Simulation summary

Ca1 Fe1 N2 Sr1 in C2/m by DFT-PBEsol => net spin moment 0.00 μ_B/atom
Gd2 O7 Zr2 in C2/m by SOGGA => net spin moment 1.27 μ_B/atom
Gd3 S1 Sn1 in Pm-3m by DFT-PBEsol => net spin moment 4.19 μ_B/atom
Lu2 Ni1 O4 in Fmmm by GAM => net spin moment 0.00 μ_B/atom
NbCu7 in Fm-3m by SCAN => net spin moment 0.25 μ_B/atom
LiCa2RuO6 in I4/m by WC => net spin moment 0.07 μ_B/atom
Ag1 Ga2 Mn1 Te4 in I-42m by DFT-PBEsol => net spin moment 0.52 μ_B/atom
Se1 V1 in P63/mmc by DFT-PBEsol (remark: not the ground state) => net spin moment 1.01 μ_B/atom
Mg4 Ti5 in I4/mmm by DFT-r2SCAN => net spin moment 0.14 μ_B/atom
Nb1 O6 Sr2 V1 in C2/m, ferromagnetic (010) sheets with alternating magnetization by DFT-HSE06 => net spin moment 0.00 μ_B/atom
Fe3 Rh1 in Pmmn by DFT (LDA) => net spin moment 0.00 μ_B/atom; vs lab value: Fe0.75Rh0.25 (alloy): saturation moment per atom 2.39 μB (0 K)
Pu1 Sn2 in Cmmm by DFT-PBEsol => net spin moment 0.00 μ_B/atom